{"compound": "Sn2GeSiO8", "space_group": "Cmm2", "method": "HSE06@PBE", "calculated smallest valence-to-conduction band gap at the same k-point [eV]": 3.314}
{"compound": "AlB2-type YB2", "system": "(11-20) surface plane, slab thickness = 8.2 Å", "method": "DFT-PBEsol", "work function [eV]": 3.07}
{"compound": "W2Mo3", "space_group": "C2/m", "system": "(1 0 0) surface plane, slab thickness = 12.8 Å", "method": "DFT-PBEsol", "mean density of states in a window of roughly ±0.2 eV centred on E_F [states/eV per atom]": 0.739}
{"compound": "CrWMoO9", "space_group": "P2/m", "method": "DFT-PBEsol", "mean nearest-neighbour (NN) distance of tungsten for a coordination number of 6 [angstrom]": 1.895, "mean nearest-neighbour (NN) distance of chromium for a coordination number of 6 [angstrom]": 1.821}
{"compound": "monoclinic HfO2", "space_group": "P21/c", "system": "Cu substituting for Hf, 12.5% Cu", "method": "PBEsol+U", "total magnetization of the cell [Bohr magnetons]": 1.05, "largest atomic spin magnetic moment [Bohr magnetons]": 0.452}
{"compound": "InGaSSe", "system": "sheet", "method": "DFT (LDA)", "remark": "doubtful", "ionization energy [eV]": 5.94}
{"compound": "LaAlO3", "space_group": "I4/mcm", "system": "neutral Al-site vacancy, 40-atom host supercell, chemical potentials taken from the elemental phases", "method": "DFT-PBE", "formation energy E_f [eV]": 11.67}
{"compound": "InGaAlP3", "space_group": "P3m1", "method": "DFT-PBEsol", "mean atomic volume [A^3/atom]": 21.9}
{"compound": "B2 ScAg", "system": "(1 1 0) surface plane, slab thickness = 7.3 Å", "method": "DFT-PBE", "mean distance to the closest neighbouring atom [angstrom]": 2.902, "geometric slab thickness excluding atomic radii [angstrom]": 4.795, "closest atom–atom distance [angstrom]": 2.855}
{"compound": "MnP-type NiSi", "space_group": "Pnma", "system": "(001) surface, 11.3 Å film", "method": "DFT (LDA)", "mean density of states in a window of roughly ±0.2 eV centred on E_F [states/eV per atom]": 0.363}
{"compound": "Rb4PtPdC4", "space_group": "P-3m1", "system": "(11-20) surface, 10.7 Å film", "method": "revPBE", "ionization energy [eV]": 1.64}
{"compound": "Fe2Pt3Ni3", "space_group": "P4mm", "system": "substitutional Au impurity at the Ni site (next to 4 Fe, 6 Ni and 2 Pt), 16.7% Au-doped", "method": "DFT-PBEsol", "a [angstrom]": 3.777, "c-axis length [angstrom]": 7.299, "average bond length at the dopant site (12 nearest neighbors) [angstrom]": 2.648, "relative change in volume per atom [%]": 3.542}
{"compound": "BP", "system": "(110) film, about 10 Å thick, with As for the outermost P", "method": "DFT-PBE", "electron affinity [eV]": 4.50}
{"compound": "InSb", "system": "(110) film, ~9 Å thick, outermost Sb replaced by As", "method": "DFT (LDA)", "ionization energy [eV]": 4.98}
{"compound": "PtPdGeSi", "space_group": "P2_1/m", "method": "PET-MAD-S 1.6 (machine-learned potential)", "bulk elastic modulus [GPa]": 140}
{"compound": "In2Ga3As5", "space_group": "R3m", "system": "(11-20) surface plane, slab thickness = 6.3 Å", "method": "DFT-PBE", "γ_surf [J/m^2]": 0.50}
{"compound": "InGaSbBi", "space_group": "R3m", "system": "(11-20) surface, 9.1 Å film", "method": "DFT-PBEsol", "electron affinity [eV]": 3.95}
{"compound": "WS2", "system": "substitutional vanadium impurity at the W site in a sheet, in-plane strain ε_xx = ε_yy = +0.5%, 8.33% V", "method": "DFT-PBEsol", "thickness between the outermost atoms [angstrom]": 3.123, "average bond length at the dopant site (6 nearest neighbors) [angstrom]": 2.349, "relative variation of the area per atom [%]": 0.000}
{"compound": "beta-Sn3N4", "measured": "Sn3N4 (γ, spinel, Fd-3m): density 7.42 g/cm³", "method": "DFT-PBEsol", "a [angstrom]": 8.814, "c-axis length [angstrom]": 3.429, "ρ_calc [g cm⁻³]": 5.933, "mean distance to the closest neighbouring atom [angstrom]": 2.026, "closest atom–atom distance [angstrom]": 2.021}
{"compound": "Ta2WMoP4", "space_group": "Amm2", "system": "substitutional As impurity at the P site (next to 1 Mo, 4 Ta and 1 W), 1 out of 12", "method": "DFT-r2SCAN", "a [angstrom]": 3.282, "cell parameter along the b axis [angstrom]": 6.514, "c-axis length [angstrom]": 11.39, "average bond length at the dopant site (6 nearest neighbors) [angstrom]": 2.552, "relative change in volume per atom [%]": 0.908}
{"compound": "Ti4CoAl7", "space_group": "Pmmm", "method": "DFT (LDA)", "remark": "not the ground state", "mean density of states in a window of roughly ±0.4 eV centred on E_F [states/eV per atom]": 0.719, "largest atomic spin magnetic moment [Bohr magnetons]": 0.001}
{"compound": "Sn", "space_group": "P63/mmc", "system": "P substituting for Sn (site 1 of 2), 12.5% P", "method": "DFT-r2SCAN", "remark": "doubtful", "mean density of states in a window of roughly ±0.4 eV centred on E_F [states/eV per atom]": 0.191}
{"compound": "CoPdSi2", "space_group": "P21", "method": "DFT-PBEsol", "mean density of states in a window of roughly ±0.2 eV centred on E_F [states/eV per atom]": 0.419}
{"compound": "TaWS4", "space_group": "Cm", "system": "sheet, 1 layer", "method": "MS2", "ionization energy [eV]": 5.89}
{"compound": "GaAs", "system": "(110) film, ~8 Å thick, outermost As replaced by Sb", "method": "revPBE", "electron affinity [eV]": 3.43}
{"compound": "LiAl", "system": "(110) film, ~11 Å thick, outermost Li replaced by Ag", "method": "DFT-PBEsol", "work function [eV]": 4.56}
{"compound": "K5Ba2Sb3", "space_group": "I4/mmm", "method": "DFT-PBEsol", "polycrystalline shear modulus in the Voigt-Reuss-Hill approximation [GPa]": 8.37, "E_VRH [GPa]": 21.29, "elastic stiffness constant C11 [GPa]": 27.93, "elastic stiffness constant C12 [GPa]": 11.00, "elastic stiffness constant C13 [GPa]": 10.08, "elastic stiffness constant C33 [GPa]": 22.89}
{"compound": "CoAg", "space_group": "P-6m2", "system": "(11-20) surface plane, slab thickness = 6.8 Å", "method": "DFT-PBE", "mean distance to the closest neighbouring atom [angstrom]": 2.495, "geometric slab thickness excluding atomic radii [angstrom]": 5.849, "closest atom–atom distance [angstrom]": 2.245}
{"compound": "In2Al3AsSb4", "space_group": "R3m", "method": "DFT-PBE", "a [angstrom]": 4.450, "c-axis length [angstrom]": 54.68, "ρ_calc [g cm⁻³]": 4.636, "mean distance to the closest neighbouring atom [angstrom]": 2.695, "closest atom–atom distance [angstrom]": 2.649}
{"compound": "CaIn2", "space_group": "P6_3/mmc", "system": "substitutional La impurity at the Ca site, 1 out of 12", "method": "DFT-PBEsol", "mean density of states in a window of roughly ±0.4 eV centred on E_F [states/eV per atom]": 0.249}
{"compound": "Mg2Zn2Br7Cl", "system": "sheet", "method": "HSE03", "ionization energy [eV]": 7.87}
{"compound": "CoSi2", "system": "(110) film, ~8 Å thick, outermost Si replaced by Cu", "method": "BLYP", "mean density of states in a window of roughly ±0.2 eV centred on E_F [states/eV per atom]": 0.757, "spin polarization near E_F [%]": -3.66, "largest atomic spin magnetic moment [Bohr magnetons]": 0.133}